RPBE//rev-vdW-DF2 predicts that Mo(110): SiHOC(CH<sub>3</sub>)(CHC(CH<sub>3</sub>)(O))* -> SiOC(CH<sub>3</sub>)(CHC(CH<sub>3</sub>)(O))* + H* (remark: not checked against measurements) has a reaction energy for separately adsorbed reactants and products of 0.01 eV.
r2SCAN+rVV10 predicts that the reaction Ru(dmbd)(CO)3 → Ru(dmbd)(CO)2* + CO* (Ru(dmbd)(CO)3 = tricarbonyl(2,3-dimethylbutadiene)ruthenium) at a full inhibitor layer of ethanol (bound by EtOH → C2H5O* + ½ H2; 5.7 per nm²) on bare Ru(0001) surface (1.57 nm² surface unit cell) (remark: not checked against measurements; the inhibitors move aside, over an unknown barrier) has a reaction energy with the products still adsorbed, referenced to the separated reactants of -1.34 eV.
optB88-vdW//r2SCAN+rVV10 gives the reaction N-H* + Mo(NtBu)2(NMe2)2 → N-Mo(NtBu)2(NMe2)* + HNMe2 (Mo(NtBu)2(NMe2)2 = bis(tert-butylimido)bis(dimethylamido)molybdenum) at a full inhibitor layer of acetic acid (bound by AcOH + NH2* → C2H3O2* + NH3; 4.3 per nm²), less one molecule per cell, on amorphous Si3N4 with 4.3 NH2 and 4.3 NH per nm² (1.16 nm² cell) (remark: not checked against measurements; its edge-sharing tetrahedra may be unusually reactive; one patch of a glass that a learned potential made; the separated products may be too high; the slab has a lower form) an overall reaction energy, separated reactants to separated products of -0.52 eV.
RPBE//r2SCAN+rVV10 gives the reaction O-TaCl4* + H2O → O-TaCl3(OH)* + HCl (co-reactant's ligand exchange; following O-H* + TaCl5 → O-TaCl4* + HCl; the grafted Ta is bonded to one O and one OH of the surface) on non-crystalline InGaZnO<sub>4</sub> with 6.9 surface OH per nm² (surface cell area 1.16 nm²) (remark: not checked against measurements; one patch of a glass that a learned potential made) a reaction energy ΔE, separated reactants → separated products of 0.13 eV, an energy of reaction from isolated reactants to adsorbed products, before any product desorbs of 0.00 eV and an energy needed to release the adsorbed product into the gas phase of 0.14 eV.
HSE06-D3(BJ)//r2SCAN+rVV10 with a ωB97M-V cluster correction gives the etch step (*Si)SiF3 + *Si-F → *Si-*Si + SiF4(g) (SiF4 leaving, with a neighbour's F; once the site has reacted with 2 F2) on Si(110), with one F on each top Si atom (1.25 nm² cell) (remark: r2SCAN+rVV10 missed its lab check on desorption; may include the relief of strain in an etched pit) a ΔE<sub>rxn</sub> (to separated products) of -0.75 eV and an energy required to desorb the volatile reaction product of 0.30 eV.
ωB97M-V//r2SCAN+rVV10 predicts that the reaction Ru(C5H5)* + H2 → RuH* + CpH on methylated amorphous SiO2 (a model of SiOCH), with 2.8 Si-CH3 and 1.4 OH per nm², carrying the product of O-H* + RuCp2 → O-Ru(C5H5)* + CpH (1.45 nm² cell) (remark: not checked against measurements; one patch of a glass that a learned potential made; the slab may have a lower form) has a reaction energy with the products still adsorbed, referenced to the separated reactants of 0.13 eV, an overall reaction energy, separated reactants to separated products of 2.78 eV and an energy cost of desorbing the volatile by-product of 2.65 eV.
HSE06-D3(BJ)//r2SCAN+rVV10 gives the etch step HBr(g) → Br (on 1 Hf) + H (on 1 O) (HBr splitting its H-Br bond, starting over Hf and O) on OH-covered m-HfO<sub>2</sub>(001) with 7.6 nm⁻² bridge-bonded OH (surface unit cell of 1.06 nm²) (remark: not checked against measurements) a ΔE from the separated reactants to the product of -1.76 eV.
optB88-vdW//rev-vdW-DF2 predicts that the reaction RhCl(CO)2* + B* → Rh(CO)2* + BCl* on Rh(211) (remark: this method puts whole depositions too far uphill) has a reaction energy for separately adsorbed reactants and products of 0.01 eV.
rev-vdW-DF2 gives CHCHCHCHC(C)O* → CCHCHCHC(C)O* + H* on Ir(211) (remark: not checked against measurements) a reaction energy for separately adsorbed reactants and products of -0.15 eV.
r2SCAN+rVV10//rev-vdW-DF2 gives SiBr<sub>2</sub>N(CH<sub>3</sub>)<sub>2</sub>* → N(CH<sub>3</sub>)<sub>2</sub>* + SiBr<sub>2</sub>* on Si-terminated C54-TiSi<sub>2</sub>(111) (remark: not checked against measurements) a reaction energy for separately adsorbed reactants and products of 0.33 eV.